a-Si<sub>3</sub>N<sub>4</sub> with 4.3 NH<sub>2</sub>/nm² and 4.3 NH/nm², triethylaluminium adsorbed, supercell area of 1.16 nm² by transition-state theory on r²SCAN+rVV10 (remark: not checked against measurements; one patch of a glass that a learned potential made; the slab has a lower form) -> activation energy of non-dissociative desorption at 250 °C (Arrhenius) 1.70 eV, log10 of the prefactor of molecular desorption in s⁻¹ at 250 °C 19.6, log10 of the molecular desorption rate constant in s⁻¹ at 150 °C -0.7, log10 of the molecular desorption rate constant in s⁻¹ at 250 °C 3.2, log10 of the molecular desorption rate constant in s⁻¹ at 350 °C 5.8, log10 of the molecular desorption rate constant in s⁻¹ at 450 °C 7.7
a-In–Ga–Zn–O with cation ratio In:Ga:Zn = 3:2:1, In atom (neighbours O at 2.06, 2.10, 2.12, 2.18, 2.28 and 2.43 Å; nearest metal Ga at 3.15 Å; 4.6 Å from the defect) at an O vacancy (charge +1; the missing O was bonded to 1 In and 2 Ga; nearest metals In at 2.1 Å, Ga at 2.2 Å, Ga at 2.4 Å, Ga at 3.2 Å and In at 3.8 Å) by LAK on r²SCAN geometries (remark: a learned potential made the glass; this form is never the stable one in HSE06) -> s-like net spin within the atom's PAW radius 0.002 electrons, p-orbital spin population in the atom's PAW sphere 0.001 electrons, d-orbital spin population in the atom's PAW sphere 0.000 electrons
gas-phase reaction [InMe2(OH)]2 → 2 InMe2(OH) by CCSD(T)//PBE0-D3(BJ) (remark: not checked against measurements) -> ΔH<sub>diss</sub>(298 K) 203.4 kJ mol⁻¹
decomposition of NH<sub>3</sub>* to NH<sub>2</sub>* + H* over Ru(0001) in the presence of coadsorbed cyclopentadienyl (Cp) at 1.3 nm⁻², A = 1.59 nm² by optB88-vdW//rev-vdW-DF2 (remark: not checked against measurements) -> ΔE<sub>rxn</sub> (species adsorbed separately) -0.23 eV
a-In–Ga–Zn–O with cation ratio In:Ga:Zn = 1:2:1, Ga atom (with a share of the trapped electrons; neighbours O at 1.85, 1.92 and 1.97 Å; nearest metal Zn at 2.44 Å; 1.44 Å from the defect) at an O vacancy holding one H (charge -1; as H on metal; the missing O was bonded to 3 Ga; nearest metals Ga at 1.4 Å, Zn at 2.0 Å, Ga at 2.3 Å, Zn at 3.0 Å and Ga at 3.2 Å) by r2SCAN meta-GGA (remark: not checked against measurements; a learned potential made the glass; metals trap two of the electrons, and in HSE06 such forms are almost never as stable as charge +1; without the cell's charged background, about 0.2 eV higher per unit of positive charge; with the core hole its sign may differ) -> initial-state Ga 1s core-level binding energy shift relative to the Ga average in the defect-free film -0.15 eV, initial-state Ga 1s core-level shift (CLS) from the same atom's binding energy in the pristine structure -0.05 eV
N_O in amorphous In-Ga-Zn-O (In:Ga:Zn = 1:3:2) by HISS (remark: a learned potential made the glass; not checked against measurements, and a related check on crystals missed) -> standard deviation over sites of the reaction energy for filling the O vacancy from ½N<sub>2</sub> (charge 0 when empty, -1 when filled, Fermi level at the CBM) 0.64 eV, standard deviation over sites of the reaction energy for filling the O vacancy from ½N<sub>2</sub> (charge +2 when empty, -1 when filled, Fermi level at the CBM) 0.64 eV
monoclinic hafnium(IV) oxide, Mo<sub>Hf</sub> center, charge 0, spin 1, about C1 symmetry, nucleus: O with 1 Mo at 2.13 Å and 3 Hf at 2.14 to 2.25 Å, 2.13 Å from the atom with the most spin by r²SCAN on HSE06 geometries -> quadrupolar coupling constant χ of oxygen-17 -2.12 MHz, Voronoi spin population of the atom 0.045 electrons
titanium(III) nitride (No. 225), freestanding 0.79-nm-diameter nanowire oriented along the [111] direction, 38 atoms per unit cell, composition Ti<sub>19</sub>N<sub>19</sub>, T = 300 K, transport along the wire axis, projected onto atomic spheres by r2SCAN meta-GGA (remark: magnetic here, unlike the bulk, perhaps spuriously; very sensitive to the Fermi level; the k-mesh may miscount a channel) -> fraction of the ballistic conductance carried by undercoordinated atoms 82.0 %
low-density amorphous InGaZnO<sub>4</sub> (5.24 g/cm³), H atom (neighbours Zn at 1.59 Å (which has 3 O), Zn at 1.71 Å (3 O); nearest O at 2.67 and 2.88 Å) at interstitial H (charge -1; as H on metal; nearest metals Zn at 1.6 Å, Zn at 1.7 Å, In at 3.3 Å, Zn at 3.4 Å and Zn at 3.4 Å) by r2SCAN meta-GGA (remark: such values missed their lab check, which had only other elements; a learned potential made the glass; usually not the lowest form at this charge) -> ²H quadrupole coupling constant C_Q 0.079 MHz, asymmetry parameter η of the electric field gradient tensor 0.31
CH<sub>3</sub>C(C)CH* dissociation to CH<sub>3</sub>C(C)C* + H* at the (111) surface of nickel by rev-vdW-DF2 (remark: this method missed its lab check) -> activation barrier relative to the adsorbed reactant 0.75 eV
O at the Σ7 (111) twist grain boundary in fcc Cu, interstitial, 2.58 solute atoms per nm² by PBEsol + Landauer transport (remark: the same calculation in r2SCAN missed its lab check on pure metals' clean boundaries; the solute changed the boundary's structure; may not be converged) -> added area-specific resistance vs. the undoped boundary 0.306 fΩ m², areal resistance 0.412 fΩ m², mean electron reflection probability 31.5 %, Landauer conductance per unit area 0.7637 ×10¹⁵ S/m²
gaseous InH3(PMe3), name: trihydrido(trimethylphosphine)indium by PBE0-D3(BJ)//ωB97X-D3(BJ) (remark: not checked against measurements; the ion is at best metastable; a dipole-bound anion wouldn't show in this basis) -> EA_ad (anion is a loosely bound fragment complex) -0.08 eV
gaseous AsOBr, name: bromooxoarsenic by B2GP-PLYP-D3(BJ)//ωB97X-D3(BJ) (remark: not checked against measurements) -> VIE 10.85 eV, adiabatic ionisation potential (AIP) 10.63 eV, electron affinity at the fixed neutral geometry 1.44 eV, adiabatic electron affinity E<sub>ea</sub> 1.78 eV, negative-ion vertical detachment energy 1.92 eV
SiH<sub>4</sub> on W(110) by optB88-vdW//rev-vdW-DF2 (remark: the same calculation in rev-vdW-DF2 missed its lab check) -> ΔE<sub>ads</sub> (negative for stable adsorption) -2.46 eV
gas-phase dissociative ionization e⁻ + Co(CO)(NO)(SMe2) → Co(NO)(SMe2)⁺ + CO + 2 e⁻ by r²SCAN-D4//ωB97X-D3(BJ) (remark: not checked against measurements; a ground state's spin is unsure) -> 0 K thermochemical threshold energy 8.28 eV
amorphous In-Ga-Zn oxide (In:Ga:Zn = 5:1:3), In atom (neighbours O at 2.14, 2.18, 2.18, 2.20 and 2.20 Å; nearest metal In at 3.26 Å; 4.83 Å from the defect) at an O vacancy (charge +1; the missing O was bonded to 2 In, 1 Ga and 1 Zn; nearest metals Ga at 2.1 Å, In at 2.2 Å, In at 2.5 Å, Zn at 2.5 Å and In at 3.5 Å) by HSE06 on r²SCAN geometries (remark: not checked against measurements; a learned potential made the glass; the structure isn't a minimum in HSE06; it may ionize in a larger cell; this method's Ga and In couplings were 30 to 70% too small in two measured radicals; the isotropic part lacks core polarization; this form is never the stable one in HSE06) -> Fermi contact term for ¹¹⁵In 129 MHz, smallest-magnitude eigenvalue of the In-115 hyperfine matrix 127 MHz, second-strongest principal hyperfine coupling to the indium-115 nucleus 127 MHz, principal ¹¹⁵In hyperfine coupling constant of greatest magnitude 133 MHz
clean TiC(100), inhibitor layer of butanethiol (bound by BuSH → C4H9S* + H*), supercell area of 1.21 nm² by RPBE//r²SCAN+rVV10 (remark: r2SCAN+rVV10 missed its lab check on layers' densities and losses) -> saturated surface coverage, with filling stopped when sites run out or the energy gain per further molecule is more than 0.5 eV below that of the first 1.6 molecules per nm²
the reaction SiBr2* → SiBr* + Br* on Si-terminated Mo3Si(110) by r²SCAN+rVV10//rev-vdW-DF2 (remark: not checked against measurements) -> ΔE<sub>rxn</sub> (species adsorbed separately) -0.12 eV
[Ni(C<sub>2</sub>H<sub>4</sub>NO<sub>2</sub>)(H<sub>2</sub>O)<sub>4</sub>]⁺(aq) + C<sub>2</sub>H<sub>4</sub>NO<sub>2</sub>⁻(aq) ⇌ [Ni(C<sub>2</sub>H<sub>4</sub>NO<sub>2</sub>)<sub>2</sub>(H<sub>2</sub>O)<sub>2</sub>](aq) + 2 H<sub>2</sub>O, ligand, in any protonation state: glycinate by r²SCAN-D4/SMD//B3LYP-D4 with no outer waters (remark: the same calculation in ωB97M-V/SMD missed its lab check; the method's mean absolute error on like measurements is 8.8 log units) -> lg K for complex formation at 25 °C 11.1
amorphous In-Ga-Zn oxide (In:Ga:Zn = 5:1:6), O atom (neighbours Zn at 1.98 Å (which has 4 O), Zn at 1.98 Å (4 O), Zn at 2.04 Å (4 O), In at 2.09 Å (5 O); 3.14 Å from the defect) at an O vacancy holding one H (charge +1; as H on metal; the missing O was bonded to 1 In, 1 Ga and 1 Zn; nearest metals Zn at 1.8 Å, Ga at 2.0 Å, In at 2.7 Å, Zn at 3.3 Å and Zn at 3.4 Å) by r²SCAN ΔSCF (remark: not checked against measurements; a learned potential made the glass; without the cell's charged background, about 0.2 eV higher per unit of positive charge) -> O 1s core-level binding energy shift relative to the O average in the defect-free film 0.03 eV
V grown pseudomorphically on Rh(111) by rev-vdW-DF2 (remark: the same calculation in r2SCAN+rVV10 missed its lab check on wetting; the program warned about an electronic state) -> per-atom atomization energy of the first adsorbed monolayer, to free atoms and the bare substrate 5.61 eV
an isolated pair of neutral B and Hf atoms, lowest electronic state found, relative to the separate atoms by scalar-relativistic Hartree-Fock (remark: not checked against measurements; lacks spin-orbit coupling, which matters here) -> V(r = 1.3 Å) 10.60 eV, V(r = 1.4 Å) 6.878 eV, V(r = 1.5 Å) 4.257 eV, V(r = 1.6 Å) 2.271 eV, V(r = 1.8 Å) -0.202 eV
aqueous GeH(GeH<sub>3</sub>)(OH)–H + F⁻ reaction (Ge–H scission, cluster model of germanium), 3 added explicit waters, c(etchant) = 1 mol/L, associative path instead of the lowest path located by LC-ωPBE-D3(BJ)/SMD//B3LYP-D4 (remark: this method missed its lab check; ωB97M-V's barriers for Ge and SiGe are far above those from measured etch rates) -> Gibbs free energy of activation ΔG‡ at 25 °C for the greatest climb from the reactants or any previously reached minimum 162.0 kJ mol⁻¹
ZrO<sub>2</sub>:Sr (6.25 cat%) in the monoclinic P21/c phase with compensating V_O on 3.12% of sites, Zr<sub>30</sub>Sr<sub>2</sub>O<sub>62</sub> SQS supercell, one configuration, matched to the polar phase's (111) plane at +2% biaxial strain, own lowest-energy orientation by r²SCAN+rVV10 -> volume per cation 34.60 Å3, mean in-plane stress (tensile positive) -1.7 GPa